Computed values

amorphous InZnO_x (In/Zn = 1/2), O atom (bonded to 1 In and 3 Zn; 3.34 Å from the defect) at an O vacancy holding two H (charge +2; as one H on metal and a hydroxyl; the missing O was bonded to 2 In and 2 Zn; nearest metals Zn at 2.0 Å, In at 2.1 Å, In at 2.6 Å, Zn at 3.0 Å and Zn at 3.0 Å)
functional: LAK on r2SCAN geometries
remark: such values missed their lab check; a learned potential made the glass
oxygen-17 quadrupolar coupling C_Q: -2.67 MHz

isolated neutral Ni–Rh atom pair, different orbitals for different spins, lowest state found
functional: scalar-relativistic CCSD(T)
remark: unlike r2SCAN's
net number of unpaired spins at a separation of 1.2 Å: 3

pristine Ru(0001), reaction [C2H5O]* + HfCp(NMe2)3 → NMe2* + [C2H5O]Hf(C5H5)(NMe2)2 (HfCp(NMe2)3 = (cyclopentadienyl)tris(dimethylamido)hafnium) at a full inhibitor layer of ethanol (bound by EtOH → C2H5O* + ½ H2; 5.7 per nm²), lateral cell area: 1.57 nm²
functional: optB88-vdW//r2SCAN+rVV10
remark: not checked against measurements; a lower path may exist; an inhibitor lifts off the surface, over an unknown barrier; from a constrained structure, not a true saddle
transition-state energy referenced to the reactants at infinite separation: 1.03 eV
activation barrier relative to the adsorbed state: 1.85 eV

amorphous SiO2 surface with a coverage of 4.1 OH/nm², etch step (*O)3SiF + CF2(g) → (*O)2SiF-CF2-*O (CF2 inserting into the Si-O back bond), at a site with one Si that starts bonded to F at 1.56, O at 1.61, O at 1.62 and O at 1.63 Å, whose 1.61 Å bond breaks, 1.45 nm² cell
functional: HSE06-D3(BJ)//r2SCAN+rVV10 with a ωB97M-V cluster correction
remark: r2SCAN+rVV10 missed its lab check on barriers; one patch of a glass that a learned potential made; one site of one small amorphous model; the surface is metastable, as it has a lower form
Ea (from the adsorbed state): 0.79 eV
ΔE‡ measured from the separated reactants: 0.41 eV
ΔE‡_rev: 0.85 eV

gaseous WCl5(NCMe), name: (acetonitrile)pentachlorotungsten
functional: ωB97X-D3(BJ)
highest chlorine atomic spin population (Hirshfeld): 0.08
Hirshfeld spin population on the acetonitrile ligand: 0.03

aqueous [Fe(C2H3O2)(H2O)5]²⁺, octahedral, sextet, ligand bound by 1 carboxyl O; ligand, in any protonation state: acetate
functional: ωB97M-V/SMD//B3LYP-D4 with no outer waters
IAO partial charge of Fe: 1.97 e
intrinsic atomic orbital charge on the acetate ligand: -0.58 e
⟨q_IAO⟩ of the H₂O ligands: 0.12 e
maximum hydrogen IAO charge: 0.455 e
spin population on Fe: 4.37

silicon at the Σ19 (116)[1-10] symmetric tilt boundary of body-centered cubic Mo, most energetically favourable site, 1 impurity atom per 0.61 nm²
functional: r2SCAN
nearest Mo neighbor distance of the Si solute: 2.52 angstrom
Bader charge on the Si solute atom: -0.68 e
V_Vor(Si solute): 13.9 Å3

cubic Ir (Fm-3m), migration of the carbon interstitial, highest saddle point along the three-dimensional migration path, C with 3 Ir in its first coordination shell
functional: r2SCAN
lower C vibrational frequency ħω normal to the jump path in a rigid host lattice: 107 meV
higher vibrational energy ħω of C perpendicular to the migration path (host atoms fixed): 107 meV

the gas-phase reaction MgCpEt → MgCp + Et
functional: CCSD(T)//PBE0-D3(BJ)
remark: not checked against measurements
bond strength as the dissociation enthalpy at T = 298 K: 241.4 kJ mol⁻¹

a 5-atom Fe cluster on monolayer WSe2, lowest form found, unreacted with the surface
functional: r2SCAN+rVV10
remark: this method missed its lab check; rests on an intact structure that is metastable against reacting with the surface
fragmentation energy into adsorbed clusters of 3 and 2 atoms: 3.35 eV

[AuCl2(H2O)2]⁺(aq), SP-4 geometry, singlet spin state
functional: ωB97M-V/SMD//B3LYP-D4 with 12 explicit outer waters
total intrinsic atomic orbital (IAO) charge on the outer waters: 0.50 e

zinc-blende GaAs (F-43m), Be on Ga's site, charge -1
functional: PBEsol
isotropic on-site force constant of Be: 7.1 eV/Å²

reaction AlH(Me-amd)* → AlH* + Me-amd* on Al-terminated RuAl(100), Me-amd: N,N'-dimethylacetamidinate
functional: r2SCAN+rVV10//rev-vdW-DF2
remark: the same calculation in rev-vdW-DF2 missed its lab check
barrier height from the adsorbed reactant to the transition state: 0.33 eV

cubic BAs (F-43m), interstitial P, in the lowest form on its migration path
functional: r2SCAN
remark: not checked against measurements
defect relaxation volume in charge state -1 at EF = E_VBM: 22.5 Å3
relaxation volume in charge state -1 with the Fermi level at the conduction band minimum: 23.6 Å3

unsupported (101) thin film of polar orthorhombic HfO2 (space group Pmn21) with a thickness of 4 metal-atom layers, 3.4 × 5.1 × 3.8 Å cell setting, bare surfaces identified by the as-cleaved polarization direction
functional: HSE06 on r2SCAN+rVV10 geometries
remark: not checked against measurements; the film left that phase as it relaxed, and what it became depends on the search; the k-mesh can miss a band edge
ionization energy (IE) of the surface toward which the polarization points: 8.16 eV
IE of the P⁻ face: 8.17 eV
χ (P⁺ surface): 2.88 eV
electron affinity of the negative polar surface: 2.88 eV
calculated energy band gap (counting any surface states): 5.28 eV

one Al atom on a perfect, vacancy-free 1T-PtSe2 ML sheet (freestanding)
functional: r2SCAN+rVV10
remark: not checked against measurements; may not be converged; a trap on the path costs more to leave
cross-layer diffusion barrier starting at the landing site: 0.01 eV

Ag_4 cluster adsorbed on Cu(111), most stable configuration found, no reaction with the surface
functional: PBEsol
remark: the same calculation in r2SCAN+rVV10 missed its lab check
island binding energy per atom with respect to well-separated adatoms (> 0 if bound): 0.16 eV
detachment energy of one atom to an isolated adatom: 0.31 eV
E_form per atom (vs. bulk metal): 0.30 eV
cluster binding energy per atom with respect to atoms in vacuum (> 0 if bound): 2.79 eV
fragmentation energy into adsorbed clusters of 2 and 2 atoms: 0.40 eV

the aqueous cleavage of the Si-Si bond of Si(SiH3)F2-SiH3 (a cluster model of silicon) by F⁻ with NH4⁺, 3 further explicit waters, etchant at 1 mol/L, its parts already together, associative path
functional: r2SCAN-D4/SMD//B3LYP-D4
remark: this method missed its lab check; no saddle was found, so a constrained structure stands in for it
first transition-state free energy referenced to the reactants at infinite separation (silicon–fluorine bond formation, 25 °C): 24.9 kJ mol⁻¹

amorphous 4:1:1 indium-gallium-zinc oxide, Zn atom (neighbours O at 1.93, 1.98, 2.01 and 2.08 Å; H at 1.70 Å; nearest metal In at 2.92 Å; 1.7 Å from the defect) at interstitial H (charge 0; as H on metal; nearest metals Zn at 1.7 Å, In at 2.5 Å, In at 2.7 Å, Zn at 2.9 Å and In at 3.1 Å)
functional: HSE06 on r2SCAN geometries
remark: a learned potential made the glass; the structure isn't a minimum in HSE06; this form is never the stable one in HSE06
s-like net spin within the atom's PAW radius: -0.011 electrons
atomic p spin population (PAW sphere): 0.002 electrons
local d spin magnetization in the PAW sphere: 0.063 electrons

gas-phase reaction SbH2(NH2) → SbH2 + NH2
functional: PBE0-D3(BJ)
remark: not checked against measurements
bond strength as the dissociation enthalpy at T = 298 K: 248.3 kJ mol⁻¹
ΔS(298 K, 1 bar) for the reaction: 145 J/(mol K)

one H trapped in an O vacancy in amorphous In2O3, mean of the values at the individual sites
functional: HSE06
remark: a learned potential made the glass; not checked against measurements; in r2SCAN it would probably ionise first at some sites
ΔE‡ of the lowest-barrier hop from H on metal to hydroxyl, defect charge +1: 1.23 eV

gas-phase dissociation ZrCl(OMe)2⁺ → ZrCl(OMe) + OCH3⁺ (rearranged)
functional: ωB97M-V//ωB97X-D3(BJ)
remark: not checked against measurements; a ground state's spin is unsure
ΔE_diss(0 K): 5.90 eV

reaction AlH(Cp)* → AlH* + (Cp)* on Al-terminated γ-TiAl(110)
functional: optB88-vdW//rev-vdW-DF2
remark: the same calculation in rev-vdW-DF2 missed its lab check
barrier height from the adsorbed reactant to the transition state: 0.48 eV

the gas-phase ion-pair formation e⁻ + FeBr(CO)2 → Fe(CO)2⁺ + Br⁻ + e⁻
functional: B2GP-PLYP-D3(BJ)//ωB97X-D3(BJ)
remark: not checked against measurements; a ground state's spin is unsure; spin-contaminated
0 K thermochemical limit for the reaction: 6.55 eV

gas-phase dissociative electron attachment e⁻ + CH2=C=O → CO + CH2⁻, parent molecule: ketene
functional: r2SCAN-D4//ωB97X-D3(BJ)
remark: not checked against measurements
0 K thermochemical limit for the reaction: 2.97 eV

cubic Al (Fm-3m), cleavage fracture on a (111) plane decorated with Ca_Al substitutional defects, calcium sheet concentration 3.63/nm², equivalent to 1 in every 4 primitive planar cells, neutral supercell, split at an interlayer distance of 2.30 Å
functional: PBEsol on rescaled r2SCAN geometries
remark: not checked against measurements
relaxed cleavage energy (sum over both faces): 1.427 J/m²

amorphous Al2O3 (7.2 F nm⁻²), reaction Al(C2H5)3* → Al vacancy + Al(C2H5)3(g) at a top Al atom (originally bonded to 2 O and 2 F), lateral cell area of 1.11 nm²
functional: r2SCAN+rVV10
remark: not checked against measurements; a state may be metastable; one patch of a glass that a learned potential made; the surface is metastable, as it has a lower form
energy required for desorption of the etch product: 1.56 eV

superlattice of alternating (001) layers of perovskite SrTiO3 and CaZrO3, alternating 1 and 1 cation planes, zero stress, space group Pc
functional: r2SCAN+rVV10
remark: not checked against measurements
mean bond distance around Sr: 2.644 angstrom
min. Sr bond length: 2.448 angstrom
ECoN(Sr): 8.1
max. Sr displacement from ideal site: 0.16 angstrom
mean bond distance around Ca: 2.502 angstrom
min. Ca bond length: 2.364 angstrom

removal of one hydrogen atom from an isolated RuHCl3 molecule to leave RuCl3
functional: B2GP-PLYP-D3(BJ)//ωB97X-D3(BJ)
remark: not checked against measurements; a ground state's spin is unsure
bond dissociation energy (BDE) at 0 K: 2.42 eV

Br⁻ + MoBr⁺ ion-pair channel of gas-phase MoBr2 under electron impact
functional: B2GP-PLYP-D3(BJ)//ωB97X-D3(BJ)
remark: not checked against measurements
0 K thermochemical limit for the reaction: 8.11 eV

isolated neutral Cs–Os atom pair, state: lowest found, energy reference: free atoms
functional: scalar-relativistic ωB97M-V
remark: not checked against measurements; lacks spin-orbit coupling, which matters here
interaction energy at a separation of 1.2 Å: 136.8 eV
interaction energy at a separation of 1.3 Å: 88.70 eV
interaction energy at a separation of 1.4 Å: 57.35 eV
interaction energy at a separation of 1.5 Å: 37.07 eV
interaction energy at a separation of 1.6 Å: 23.44 eV
interaction energy at a separation of 1.8 Å: 8.722 eV

Si(100)-(2×1)-H with singly H-terminated dimer atoms, reaction Si-H* + SiMe3Cl → Si-Cl* + SiHMe3 (ligand's swap with surface hydrogen), 1.18 nm² slab cell
functional: ωB97M-V//r2SCAN+rVV10 with a CCSD(T) cluster correction
remark: not checked against measurements; the saddle covers only part of the step
Ea from the adsorbed state: 1.73 eV
apparent barrier referenced to separated reactants: 1.34 eV
reverse barrier height with respect to the products in their adsorbed state: 1.47 eV
overall energy barrier including desorption (largest rise from any state to a later one): 1.73 eV